Computed values

## otherwise H-terminated Si(110), band of the Si-H stretch of SiH bonded to two Cl and Si (one mode per cell) at the reacting site after the step SiHCl3(g) → SiHCl2* + Cl* (at two bonded surface atoms (bare Si and bare Si)), 1.3 nm² supercell
PBEsol results
remark: the product may have lower forms
wave number (harmonic): 2168 cm^-1

## amorphous SiO2 with 4.1 OH per nm², band of the rock of CH3 bonded to N (mixed with the symmetric N-C stretch of CH3 bonded to N; Si-N stretch of N bonded to two C and Si; the 5th highest in wavenumber of 6 such; one mode per cell) at the reacting site after the step O-H* + SiMe2(NMe2)2 → O-SiMe(NMe2)2* + CH4, 1.5 nm² cell
r2SCAN+rVV10 results
remark: such values missed their lab check in r2SCAN+rVV10; one small patch, and a learned potential made the glass; the product may have lower forms
wave number (harmonic): 1025 cm^-1
harmonic wavenumber with deuterium substituted for hydrogen: 861 cm^-1